First-principles data

formula & symmetry & system & method & remark & result \\
\hline
monoclinic AlInGa2O6 & Cm & - & r2SCAN+D3(BJ) & doubtful & hole eff. mass (directional harmonic avg.) 1.547 mₑ \\
orthorhombic La2Au4ZnGaIn2 & C222 & - & PBEsol+D3(BJ) & doubtful: it includes the strain energy of another functional's geometry & formation energy -0.58 eV atom⁻¹ \\
rhombohedral Pb2SnBr6 & R-3m & at 3 gigapascals & rVV10 & - & lowest ω_opt(Γ) (< 0 if imaginary) 26.91 1/cm \\
rhombohedral CdGa4Bi4Te & R3m & - & optB88-vdW & - & volume per atom 34.6 A^3/atom \\
tetragonal LaPtAs & I4_1md & - & MS-PBEl & - & formation energy -1.35 eV atom⁻¹ \\
monoclinic GaAl3P3Sb & Cm & at 2 gigapascals & HSE & - & calculated lowest direct bandgap 1.084 eV \\
ScCdNi4 & F-43m & +2% uniaxial strain along [001], other dimensions held & MACE-MPA-0 (machine-learned potential) & - & lowest ω_opt(Γ) (< 0 if imaginary) 110.6 1/cm \\
Sn3Ge2CPb2 & R3m & - & rev-vdW-DF2 & - & volume per atom 29.8 A^3/atom \\
orthorhombic Hf2ZrGa3Al6 & Fmmm & (001) plane strained biaxially by +1.6% & r²SCAN & - & D(E) averaged from about 0.4 eV below to about 0.4 eV above EF 0.287 states/eV per atom; total energy per atom referenced to zero strain 7.880 meV per atom; mean in-plane stress (negative in compression) 4.404 GPa \\
tetragonal CaScPt2Zn & I-4m2 & - & GGA-PBEsol & - & room-temperature resistivity 20.3 μΩ·cm \\
monoclinic Fr2Cs3RbH6 & Cm & - & PET-MAD-S 1.6 (machine-learned potential) & without LO-TO splitting & top zone-centre optical mode 699 1/cm \\
tetragonal Cu2HgSiSe4 & I-42m & - & r2SCAN+SOC & doubtful: it includes the strain energy of another functional's geometry & formation energy -0.36 eV atom⁻¹ \\
orthorhombic In5Sb3Te3 & Pmm2 & - & GGA-PBEsol & - & volume per atom 35.5 A^3/atom \\
hexagonal TiAs & P-6m2 & - & HSE12s & - & volume per atom 17.2 A^3/atom \\
tetragonal CeCuOS & P4/nmm & - & PBEsol+SOC & - & D(E) averaged from about 0.2 eV below to about 0.2 eV above EF 1.494 states/eV per atom; highest spin moment of any atom 0.801 Bohr magnetons; maximum absolute local orbital moment 0.727 Bohr magnetons \\
rhombohedral ZnIn4N4S & R3m & (0001) plane strained biaxially by -2% & GGA-PBEsol & without LO-TO splitting & top zone-centre optical mode 608 1/cm \\